Simulation summary

CoWMo6 (space group C2/m) by DFT (LDA) (remark: not the ground state; doubtful: it includes the strain energy of another functional's geometry) → ΔH_mix relative to WMo₃ (Immm) and CoMo₃ (Immm) 14.55 meV per atom